Task: estimate the r2SCAN+rVV10 result for AcBr6Cs2Rb in P21/c.
Answer: n(Cs 5p) per atom summed over filled states 6.0, occupied Cs 5p band centre relative to the VBM -6.17 eV, n(Rb 4p) per atom summed over filled states 6.0, occupied Rb 4p band centre relative to the VBM -8.63 eV, n(Ac 6d) per atom summed over filled states 1.7 and n(Ac 5f) per atom summed over filled states 0.4

Q: What does r2SCAN meta-GGA give for BGaMo2 in P63/mmc?
A: The n(B 2p) per atom summed over filled states is 2.3 and the occupied B 2p band centre relative to EF is -4.03 eV.

Task: estimate the r2SCAN meta-GGA result for Bi3O12ScTi3 in Pc.
Answer: n(Ti 3d) per atom summed over filled states 2.0, occupied Ti 3d band centre relative to the VBM -3.35 eV, n(O 2p) per atom summed over filled states 4.9 and occupied O 2p band centre relative to the VBM -2.65 eV

Q: What does r2SCAN meta-GGA give for LaAgZn in C2/m?
A: The n(Zn 3d) per atom summed over filled states is 9.9 and the occupied Zn 3d band centre relative to EF is -7.33 eV.

Q: What does r2SCAN+rVV10 give for C2H8N2O3 in Pna21?
A: The n(N 2p) per atom summed over filled states is 2.7 and the occupied N 2p band centre relative to the VBM is -7.14 eV.

Q: What does r2SCAN meta-GGA give for Na2CeNpS4 in P2/m?
A: The n(S 3p) per atom summed over filled states is 4.8 and the occupied S 3p band centre relative to the VBM is -3.28 eV.

Task: estimate the r2SCAN meta-GGA result for Si2Sr2Tl in Cmmm.
Answer: n(Tl 6s) per atom summed over filled states 1.7, occupied Tl 6s band centre relative to EF -6.34 eV, n(Tl 6p) per atom summed over filled states 2.3, occupied Tl 6p band centre relative to EF -1.41 eV, n(Si 3p) per atom summed over filled states 3.3 and occupied Si 3p band centre relative to EF -2.68 eV

Task: estimate the r2SCAN meta-GGA result for AsMnNi in Pnma.
Answer: n(Mn 3d) per atom summed over filled states 5.5, occupied Mn 3d band centre relative to EF -3.51 eV, n(Ni 3d) per atom summed over filled states 8.9, occupied Ni 3d band centre relative to EF -2.43 eV, n(As 4s) per atom summed over filled states 1.7 and occupied As 4s band centre relative to EF -12.68 eV

Q: What does r2SCAN+rVV10 give for CrInS3 in P21/m?
A: The n(In 5s) per atom summed over filled states is 1.0, the occupied In 5s band centre relative to the VBM is -6.22 eV, the n(In 5p) per atom summed over filled states is 1.5, the n(Cr 3d) per atom summed over filled states is 4.7, the occupied Cr 3d band centre relative to the VBM is -2.15 eV and the n(S 3p) per atom summed over filled states is 4.6.

Task: estimate the r2SCAN+U result for Cl6MgRbU in P-31c.
Answer: n(Rb 4p) per atom summed over filled states 6.0, occupied Rb 4p band centre relative to the VBM -11.32 eV, n(U 6d) per atom summed over filled states 1.6, n(U 5f) per atom summed over filled states 3.2, occupied U 5f band centre relative to the VBM -0.06 eV and n(Cl 3p) per atom summed over filled states 5.6

Q: What does r2SCAN meta-GGA give for Al2CoIr2ZnZr3 in Amm2?
A: The n(Zr 4d) per atom summed over filled states is 3.1, the occupied Zr 4d band centre relative to EF is -2.60 eV, the n(Co 3d) per atom summed over filled states is 8.0, the occupied Co 3d band centre relative to EF is -1.76 eV, the n(Ir 5d) per atom summed over filled states is 8.0 and the occupied Ir 5d band centre relative to EF is -3.19 eV.

Q: What does r2SCAN meta-GGA give for Bi6O8S in R-3?
A: The n(S 3p) per atom summed over filled states is 4.8 and the occupied S 3p band centre relative to the VBM is -1.08 eV.